When FrLaZnTe$_{3}$ (space group Cmcm) is calculated with r2SCAN+rVV10, the avg. Bader vol. (Fr) is 44.8 Å³, the avg. Bader vol. (La) is 23.1 Å³, the avg. Bader vol. (Zn) is 17.3 Å³ and the avg. Bader vol. (Te) is 49.7 Å³.
We ran r2SCAN on Rh$_{3}$Ir$_{4}$ (space group I4/mmm) and found that its avg. Bader vol. (Rh) is 13.5 Å³ and its avg. Bader vol. (Ir) is 14.4 Å³.
When Mg$_{2}$Ir$_{3}$Zn$_{3}$ (space group Amm2) is calculated with r2SCAN, the avg. Bader vol. (Mg) is 5.6 Å³, the avg. Bader vol. (Ir) is 24.0 Å³ and the avg. Bader vol. (Zn) is 11.9 Å³.
When Y4Si7 (space group C2/m) is calculated with r2SCAN, the avg. Bader vol. (Y) is 16.1 Å³ and the avg. Bader vol. (Si) is 22.4 Å³.
When InGa$_{2}$Te$_{4}$ (space group I-42m) is calculated with r2SCAN+rVV10, the avg. Bader vol. (In) is 24.6 Å³, the avg. Bader vol. (Ga) is 19.9 Å³ and the avg. Bader vol. (Te) is 41.2 Å³.
When C$_{6}$H$_{10}$N$_{4}$ (space group P2$_{1}$/c) is calculated with r2SCAN+rVV10, the avg. Bader vol. (C) is 7.3 Å³, the avg. Bader vol. (H) is 5.5 Å³ and the avg. Bader vol. (N) is 14.2 Å³.
When CsAuSe (space group Cmcm) is calculated with r2SCAN+rVV10, the avg. Bader vol. (Cs) is 37.0 Å³, the avg. Bader vol. (Au) is 33.1 Å³ and the avg. Bader vol. (Se) is 34.5 Å³.
When Nb$_{3}$TeI$_{6}$Br (space group P3m1) is calculated with r2SCAN+rVV10, the avg. Bader vol. (Nb) is 15.7 Å³, the avg. Bader vol. (Te) is 34.0 Å³, the avg. Bader vol. (I) is 39.0 Å³ and the avg. Bader vol. (Br) is 33.0 Å³.
When La$_{3}$Sc$_{7}$Pt$_{4}$ (space group C2/m) is calculated with r2SCAN, the avg. Bader vol. (La) is 25.7 Å³, the avg. Bader vol. (Sc) is 15.0 Å³ and the avg. Bader vol. (Pt) is 36.9 Å³.
We ran r2SCAN on CdZrF$_{6}$ (space group Fm-3m) and found that its avg. Bader vol. (Cd) is 14.5 Å³, its avg. Bader vol. (Zr) is 9.9 Å³ and its avg. Bader vol. (F) is 17.2 Å³.
We ran r2SCAN on Ca$_{2}$YCu (space group P4mm) and found that its avg. Bader vol. (Ca) is 23.0 Å³, its avg. Bader vol. (Y) is 39.7 Å³ and its avg. Bader vol. (Cu) is 36.2 Å³.
When V$_{6}$MoCr (space group Cmmm) is calculated with r2SCAN, the avg. Bader vol. (V) is 12.3 Å³, the avg. Bader vol. (Mo) is 18.9 Å³ and the avg. Bader vol. (Cr) is 14.4 Å³.
When YSc$_{2}$Pt (space group Immm) is calculated with r2SCAN, the avg. Bader vol. (Y) is 18.7 Å³, the avg. Bader vol. (Sc) is 16.8 Å³ and the avg. Bader vol. (Pt) is 36.0 Å³.
We ran r2SCAN on Y$_{4}$CTe$_{2}$Se (space group P2/m) and found that its avg. Bader vol. (Y) is 16.1 Å³, its avg. Bader vol. (C) is 23.6 Å³, its avg. Bader vol. (Te) is 39.2 Å³ and its avg. Bader vol. (Se) is 31.1 Å³.
When NaInTe$_{2}$ (space group I4/mcm) is calculated with r2SCAN+rVV10, the avg. Bader vol. (Na) is 11.2 Å³, the avg. Bader vol. (In) is 21.7 Å³ and the avg. Bader vol. (Te) is 45.2 Å³.
When Ca2Ni4SiP3 (space group P4mm) is calculated with r2SCAN, the avg. Bader vol. (Ca) is 12.0 Å³, the avg. Bader vol. (Ni) is 12.6 Å³, the avg. Bader vol. (Si) is 14.8 Å³ and the avg. Bader vol. (P) is 18.0 Å³.
When C$_{29}$H$_{32}$N$_{4}$O$_{4}$ (space group I-4) is calculated with r2SCAN+rVV10, the avg. Bader vol. (C) is 10.0 Å³, the avg. Bader vol. (H) is 6.0 Å³, the avg. Bader vol. (O) is 14.4 Å³ and the avg. Bader vol. (N) is 16.8 Å³.
We ran r2SCAN on V$_{2}$RhPtH (space group P4/mmm) and found that its avg. Bader vol. (V) is 9.5 Å³, its avg. Bader vol. (Rh) is 15.2 Å³, its avg. Bader vol. (Pt) is 19.6 Å³ and its avg. Bader vol. (H) is 3.3 Å³.
We ran r2SCAN+rVV10 on Cs$_{6}$H$_{2}$BrF$_{3}$ (space group C2/m) and found that its avg. Bader vol. (Cs) is 38.8 Å³, its avg. Bader vol. (H) is 22.2 Å³, its avg. Bader vol. (Br) is 42.2 Å³ and its avg. Bader vol. (F) is 18.7 Å³.
When Y$_{2}$ScNi$_{2}$ (space group C2/m) is calculated with r2SCAN, the avg. Bader vol. (Y) is 19.0 Å³, the avg. Bader vol. (Sc) is 13.7 Å³ and the avg. Bader vol. (Ni) is 26.8 Å³.
We ran r2SCAN+rVV10 on As$_{2}$Se$_{3}$ (space group P-31c) and found that its avg. Bader vol. (As) is 17.4 Å³ and its avg. Bader vol. (Se) is 28.8 Å³.
We ran r2SCAN on Th2OsPt3Si4 (space group P-4m2) and found that its avg. Bader vol. (Th) is 20.6 Å³, its avg. Bader vol. (Os) is 20.9 Å³, its avg. Bader vol. (Pt) is 22.8 Å³ and its avg. Bader vol. (Si) is 11.5 Å³.
We ran r2SCAN+rVV10 on GaSb4Te7 (space group P-3m1) and found that its avg. Bader vol. (Ga) is 18.1 Å³, its avg. Bader vol. (Sb) is 25.6 Å³ and its avg. Bader vol. (Te) is 36.5 Å³.
When Zr$_{3}$AsN (space group Cmcm) is calculated with r2SCAN, the avg. Bader vol. (Zr) is 15.5 Å³, the avg. Bader vol. (As) is 24.2 Å³ and the avg. Bader vol. (N) is 12.7 Å³.